DFT results

Mo(CH2CHCHCH2)3* dissociation to Mo(CH2CHCHCH2)2(CH2CHCHCH)* + H* on CH2CHCHCH2/Mo(110) with 1.7 CH2CHCHCH2 species/nm², A = 1.75 nm² by rev-vdW-DF2 (remark: this method missed its lab check on clean surfaces' barriers) => forward barrier Ea,fwd, referenced to the adsorbed reactant 0.17 eV
the reaction Rh(hfac)* → Rh* + hfac* on Rh(100), hfac: hexafluoroacetylacetonate by RPBE//rev-vdW-DF2 (remark: a bond is so stretched that an adsorbate may be little more than its pieces) => forward barrier Ea,fwd, referenced to the adsorbed reactant 0.39 eV
Ir(cyclo[C(CH2)CHCHCHCH])(a) → Ir(a) + cyclo[C(CH2)CHCHCHCH](a) on the Ir(211) facet precovered by O at 3.7 per nm², A = 1.09 nm² by RPBE//rev-vdW-DF2 (remark: the barrier may be far too high, as the path may not begin at the reactant's lowest pose; the layer rearranges into a higher form than its reference, and a lower one may exist; DFT didn't follow the whole path) => forward barrier Ea,fwd, referenced to the adsorbed reactant 2.16 eV, transition-state energy relative to the separately adsorbed products 1.21 eV
the reaction Hf(N(CH3)2)(NH2)(Cp)* → Hf(N(CH3)2)Cp(NH)* + H* on Hf/N-terminated HfN(100) by RPBE//rev-vdW-DF2 (remark: the barrier may be too low, as DFT didn't follow the whole path) => forward barrier Ea,fwd, referenced to the adsorbed reactant 0.81 eV
cleavage of MoO2Br2* into MoOBr2* + O* on a tetragonal MoSi2(112) slab terminated by Si and pre-covered by 6.5 CH3 per nm², A = 1.24 nm² by rev-vdW-DF2 (remark: this method missed its lab check on clean surfaces' barriers; the surface itself rearranges; the layer rearranges into a higher form than its reference, and a lower one may exist; it may split as it lands; the layer has a lower arrangement that the search missed; the saddle has no imaginary mode on a rigid slab; may include a further rebuilding of the surface) => forward barrier Ea,fwd, referenced to the adsorbed reactant 0.36 eV
surface Al(CH3)2Cl splitting into Al(CH3)Cl and CH3, all adsorbed, on Al/Sc-terminated Al3Sc(111) precovered with 3.0 C5H5 (Cp) per nm², A = 2.03 nm² by r²SCAN+rVV10//rev-vdW-DF2 (remark: the same calculation in rev-vdW-DF2 missed its lab check on clean surfaces' barriers; the surface itself rearranges; may include a further rebuilding of the surface) => forward barrier Ea,fwd, referenced to the adsorbed reactant 0.84 eV
reaction AlCl* → Al* + Cl* on Al/Cu-terminated θ-CuAl2(101) by optB88-vdW//rev-vdW-DF2 (remark: the same calculation in rev-vdW-DF2 missed its lab check) => forward barrier Ea,fwd, referenced to the adsorbed reactant 0.41 eV, transition-state energy relative to the gas-phase reactant -1.39 eV
the reaction BH2OC(CH3)(CHC(CH3)(O))* → BHOC(CH3)(CHC(CH3)(O))* + H* on Ru(0001) by rev-vdW-DF2 (remark: this method missed its lab check; a lower, chelated state may have been missed) => forward barrier Ea,fwd, referenced to the adsorbed reactant 0.04 eV
Si2H6* scission to SiH3SiH2* + H* on Si-terminated IrSi (011) (axis convention b < a < c) precovered by 8.9 Cl nm⁻², A = 1.57 nm² by optB88-vdW//rev-vdW-DF2 (remark: the same calculation in rev-vdW-DF2 missed its lab check on clean surfaces' barriers) => forward barrier Ea,fwd, referenced to the adsorbed reactant 0.75 eV, transition-state energy relative to the separately adsorbed products 1.88 eV, transition-state energy relative to the gas-phase reactant 0.32 eV
reaction EtCpH* → (EtCp)* + H* on Al-terminated NiAl(100), EtCpH: 1-ethylcyclopentadiene by rev-vdW-DF2 (remark: this method missed its lab check) => forward barrier Ea,fwd, referenced to the adsorbed reactant 1.00 eV, transition-state energy relative to the gas-phase reactant -1.73 eV
Si2Cl6* → 2 SiCl3* on Si-terminated C54 TiSi2(111) with 1.7 C6H6/nm² preadsorbed, A = 1.82 nm² by rev-vdW-DF2 (remark: this method missed its lab check on clean surfaces' barriers; only an estimate, as no saddle converged) => forward barrier Ea,fwd, referenced to the adsorbed reactant 0.53 eV, transition-state energy relative to the gas-phase reactant -0.19 eV
the reaction HCl* → Cl* + H* on Si-terminated Mo3Si(110) precovered with 8.9 Cl per nm², 1.35 nm² cell by r²SCAN+rVV10//rev-vdW-DF2 (remark: the same calculation in rev-vdW-DF2 missed its lab check on clean surfaces' barriers; the layer rearranges into a higher form than its reference, and a lower one may exist) => forward barrier Ea,fwd, referenced to the adsorbed reactant 1.29 eV, transition-state energy relative to the separately adsorbed products 1.27 eV, transition-state energy relative to the gas-phase reactant 0.99 eV